Computed values

Q: What does rev-vdW-DF2//r²SCAN+rVV10 give for tBuNH2 adsorbed on amorphous SiO2 with 4.1 OH per nm² (coverage 0.69 per nm², reacted: C4H12N (with H from the surface, unbound)) (remark: the same calculation in r2SCAN+rVV10 missed its lab check; one small patch, and a learned potential made the glass; the surface is metastable, as it has a lower form; other products may be lower)?
A: The reactive adsorption energy from the gas (negative if exothermic) is -1.32 eV.

Q: What does rev-vdW-DF2//r²SCAN+rVV10 give for trisilylamine adsorbed on bare Si(100), with buckled dimers (p(2×2)) (coverage 0.85 per nm², reacted: split into Si3NH8 (on Si) and H (on Si), 1 Si-H bond opened) (remark: the same calculation in r2SCAN+rVV10 missed its lab check; other products may be lower)?
A: The reactive adsorption energy from the gas (negative if exothermic) is -2.52 eV.

Task: estimate the r²SCAN+rVV10 result for Si(nPr)Cl3 adsorbed on Mo(110), with half a layer of O in threefold hollows (2×1) (coverage 0.89 per nm², reacted: split into SiC3H7Cl2 (on O) and Cl (on Mo), 1 Si-Cl bond opened) (remark: not checked against measurements; other products may be lower).
Answer: reactive adsorption energy from the gas (negative if exothermic) -2.31 eV

Task: estimate the rev-vdW-DF2//r²SCAN+rVV10 result for adsorbed CO₂ on the hydroxylated (1̄11) surface of monoclinic HfO₂, with 2.3 terminal and 2.3 bridging OH groups per nm² (coverage 0.76 per nm², reacted: CHO3 (with OH from the surface, on Hf)) (remark: not checked against measurements; other products may be lower).
Answer: reactive adsorption energy from the gas (negative if exothermic) -0.98 eV

Task: estimate the HSE06-D3//r²SCAN+rVV10 result for HF adsorbed on amorphous Al2O3 with 7.2 F per nm² (coverage 0.90 per nm², reacted: split into F (on Al) and H (on O), 1 F-H bond opened) (remark: not checked against measurements; one small patch, and a learned potential made the glass; the surface is metastable, as it has a lower form; other products may be lower).
Answer: reactive adsorption energy from the gas (negative if exothermic) -1.74 eV

Q: What does rev-vdW-DF2 give for the COS adsorption complex on clean Ru(0001) (coverage 0.99 per nm², reacted: split into CO (on Ru) and S (on Ru), 1 S-C bond opened) (remark: the same calculation in r2SCAN+rVV10 missed its lab check; other products may be lower)?
A: The reactive adsorption energy from the gas (negative if exothermic) is -4.07 eV.

Task: estimate the ωB97M-V//r²SCAN+rVV10 result for CF2 adsorbed on hydroxylated monoclinic ZrO2(-111), with 4.5 bridging OH per nm² (coverage 0.75 per nm², reacted: split into CHOF (with OH from the surface, on Zr) and F (on Zr), 1 C-F bond opened) (remark: not checked against measurements; other products may be lower).
Answer: reactive adsorption energy from the gas (negative if exothermic) -1.85 eV

Q: What does vdW-DF2 give for SiH2(NEt2)2 adsorbed on bare Ir(111) (coverage 0.63 per nm², reacted: split into SiC8H20N2 (on Ir) and 2 × H (on Ir), 2 Si-H bonds opened) (remark: the same calculation in r2SCAN+rVV10 missed its lab check; other products may be lower)?
A: The reactive adsorption energy from the gas (negative if exothermic) is -2.25 eV.